DFT results

compound & case & method & remark & result \\
\hline
free-standing HfO$_{2}$ slab (parent phase: polar orthorhombic Pca21, orientation: (110), cation layers: 8) & polar direction c, strained +3% along both in-plane directions, no surface passivation & r²SCAN+rVV10 & not checked against measurements & mid-film polar off-centering as a proportion of bulk, measured along the bulk off-centering direction 96 %; magnitude of the in-plane cation–anion polar displacement at the film center 0.244 angstrom; out-of-plane cation–anion polar displacement magnitude δ$_{⊥}$ at the film center 0.000 angstrom \\
free-standing ZrO$_{2}$ slab (parent phase: polar orthorhombic Pca21, orientation: (111), cation layers: 6) & polar axis along c, clean surfaces & r²SCAN+rVV10 & not checked against measurements & mid-film polar off-centering as a proportion of bulk, measured along the bulk off-centering direction 75 %; magnitude of the in-plane cation–anion polar displacement at the film center 0.220 angstrom; mid-film polar displacement δ$_{z}$ (cations relative to anions, z toward the positive face) 0.066 angstrom \\
free-standing Hf$_{0.5}$Zr$_{0.5}$O$_{2}$ slab (parent phase: polar orthorhombic Pca21, orientation: (111), cation layers: 6) & polar axis along [001], Hf and Zr ordered in alternate layers, 1×2 supercell, OH⁻ and H⁺ adsorbed on the positive and negative faces respectively, 2 of each per 91 Å² & r²SCAN+rVV10 & not checked against measurements & mid-film polar off-centering as a proportion of bulk, measured along the bulk off-centering direction 104 %; magnitude of the in-plane cation–anion polar displacement at the film center 0.242 angstrom; mid-film polar displacement δ$_{z}$ (cations relative to anions, z toward the positive face) 0.177 angstrom \\